First-principles data

We ran r2SCAN on a neutral Mg-on-Si antisite in MgLaCu2Si2 in C2/m (24-atom cell) and found that its DOS near EF (about ±0.4 eV) is 0.318 states/eV per atom.
When Ta_In (site 2 of 3) in Pt3In2 in P63/mmc, No. 194 (1 in 16) is calculated with r2SCAN, the DOS near EF (about ±0.4 eV) is 0.264 states/eV per atom.
We ran SOGGA on Sn_Sb in La5Ni2Sb in Fmmm, No. 69 (1 in 4) and found that its DOS near EF (about ±0.4 eV) is 1.240 states/eV per atom.
When neutral Vac_Zr (site 1 of 2) in Zr3In in I4/mmm, No. 139 (36-atom cell) is calculated with r2SCAN, the DOS near EF (about ±0.4 eV) is 0.930 states/eV per atom.
We ran HSE06 on neutral Fe_Mn (4-fold site) in FeMn2S4 in Cm, No. 8 (28-atom cell) and found that its DOS near EF (about ±0.4 eV) is 0.149 states/eV per atom, its spin polarisation near the Fermi level is -17.06 %, its M_tot per cell is 1.133 μB and its largest local magnetic moment (spin contribution) is 4.124 μB.
We ran BEEF-vdW on Te substituting for Se (site 2 of 2) in W3ReS4Se4 in Pmm2 (1 in 8) and found that its DOS near EF (about ±0.4 eV) is 0.223 states/eV per atom, its spin polarisation near the Fermi level is 4.85 %, its M_tot per cell is 0.574 μB and its largest local magnetic moment (spin contribution) is 0.229 μB.
We ran PBEsol on CrIr4Ru in Amm2 and found that its DOS near EF (about ±0.4 eV) is 0.831 states/eV per atom and its mixing enthalpy with respect to Amm2 CrRu5 and Amm2 CrIr5 is -59.19 meV atom⁻¹.
We ran r²SCAN+SOC on Ga_Al in ZrNbAlC in P63mc, No. 186 (1 in 8) and found that its DOS near EF (about ±0.4 eV) is 0.334 states/eV per atom.
We ran LDA on Zr3Ti3GeSi2 in P-62m, No. 189 and found that its DOS near EF (about ±0.4 eV) is 0.797 states/eV per atom.
We ran r2SCAN on a vanadium atom occupying a Sc lattice site in AlB2-type ScB2 (1 in 8) and found that its DOS near EF (about ±0.4 eV) is 0.242 states/eV per atom.
When TiMoSe3Te in P3m1, No. 156 is calculated with HSE06, the DOS near EF (about ±0.4 eV) is 0.226 states/eV per atom.
We ran LDA on neutral O_i in Sc5As4Se in Immm, No. 71 (30-atom cell) and found that its DOS near EF (about ±0.4 eV) is 0.172 states/eV per atom.
When In4Au8BiSb3 in Fmm2, No. 42 is calculated with r2SCAN, the DOS near EF (about ±0.4 eV) is 0.366 states/eV per atom and the mixing enthalpy with respect to Pmma InAu2Bi and Pmma InAu2Sb is -1.812 meV atom⁻¹.
When TiPd4Au3 in C2/m, No. 12 is calculated with r2SCAN, the DOS near EF (about ±0.4 eV) is 0.489 states/eV per atom.
When Ta_W in Nb2WTiSi4 in Pmm2, No. 25 (1 in 4) is calculated with r2SCAN, the DOS near EF (about ±0.4 eV) is 0.462 states/eV per atom.
When neutral Nb_Co (site 1 of 2) in TiNbCo6 in P-6m2, No. 187 (24-atom cell) is calculated with rev-vdW-DF2 (remark: doubtful: the average over energy may be far from the value at the Fermi level itself, and can even change the other way), the DOS near EF (about ±0.4 eV) is 1.053 states/eV per atom.
We ran HSE06 on Al_Si (site 1 of 3) in Ti3Mo2Si3C8 in P3m1, No. 156 (8.33% Al) and found that its DOS near EF (about ±0.4 eV) is 0.237 states/eV per atom.
When Ge_Ir in A15 Nb3Ir (1 in 8) is calculated with r²SCAN-L, the DOS near EF (about ±0.4 eV) is 0.771 states/eV per atom.
We ran optB86b-vdW on Al_Sn in SnTe2 in P63mc, No. 186 (1 in 8) and found that its DOS near EF (about ±0.4 eV) is 0.555 states/eV per atom.
We ran r2SCAN on neutral Ni_Rh (site 1 of 3) in Ta2Rh3Ni3 in Pmmm, No. 47 (32-atom cell) and found that its DOS near EF (about ±0.4 eV) is 0.470 states/eV per atom.
When PtNi5Al6 in Pmmm, No. 47 is calculated with MS-B86bl, the DOS near EF (about ±0.4 eV) is 0.420 states/eV per atom.
We ran WC on A15 Ta3Au and found that its DOS near EF (about ±0.4 eV) is 1.121 states/eV per atom.
When CdGaBiTe in R3m is calculated with r2SCAN, the DOS near EF (about ±0.4 eV) is 0.057 states/eV per atom.
When Hf4Zr4C4N in C2/m, No. 12 is calculated with HISS (remark: doubtful: the average over energy may be far from the value at the Fermi level itself, and can even change the other way), the DOS near EF (about ±0.4 eV) is 0.257 states/eV per atom.
We ran r²SCAN+SOC on La4BiAsSe2 in P2/m and found that its DOS near EF (about ±0.4 eV) is 0.444 states/eV per atom.
We ran r2SCAN on Zn_Pd in Ca4PdAg in P4/mcc, No. 124 (1 in 4) and found that its DOS near EF (about ±0.4 eV) is 0.672 states/eV per atom.
When Ru2Al3 in I4/mmm, No. 139 is calculated with LDA, the DOS near EF (about ±0.4 eV) is 0.341 states/eV per atom.
We ran r2SCAN on Ga_Zn in LaAuZnAs2 in P3m1, No. 156 (1 in 9) and found that its DOS near EF (about ±0.4 eV) is 0.143 states/eV per atom.
When FeGa in R-3m is calculated with r2SCAN, the DOS near EF (about ±0.4 eV) is 0.442 states/eV per atom, the spin polarisation near the Fermi level is -58.94 % and the largest local magnetic moment (spin contribution) is 2.709 μB.
We ran r²SCAN+rVV10 on Al_Sn in MoReSn2S8 in P-6m2, No. 187 (25% Al) and found that its DOS near EF (about ±0.4 eV) is 0.304 states/eV per atom.
We ran PBEsol on Zn_Mg (4-fold site) in Mg2ScCu in P4mm, No. 99 (5% Zn) and found that its DOS near EF (about ±0.4 eV) is 0.654 states/eV per atom.
We ran PBEsol on neutral Vac_O in SrB2NbO6 in R-3, No. 148 (30-atom cell) and found that its DOS near EF (about ±0.4 eV) is 0.371 states/eV per atom.